Simulation summary

ZrAgSn2 in P4/nmm | PBEsol with spin–orbit coupling | relative increase in electrical resistivity with temperature at 300 K 0.35 % per K | specific electrical resistance at 77 K 5.1 uOhm cm | 8 nm wire resistivity at 300 K along the best of three axes 47 uOhm cm | electronic mean free path λ at T = 300 K weighted by contribution to the current 6.6 nm | transport relaxation time τtr (Drude model, 300 K) 11 fs | electronic heat conductivity λe at 300 K by the Wiedemann–Franz–Lorenz law 25 W/m-K